Calculated properties

H1 Li2 Pd2 (space group P4/mmm), compare: elements
functional: GGA-PBEsol
band gap calculated with the PBEsol functional: 0.00 eV

Co4 Fe5 (space group I4/mmm), compare: elements
functional: GGA-PBEsol
band gap calculated with the PBEsol functional: 0.00 eV